Compound, System, Method, Surface energy per unit area [J m-2]
NiAs-type vanadium phosphide(10-10), 13.6 Å film, CHGNet 0.3.0 (machine-learned potential), 0.75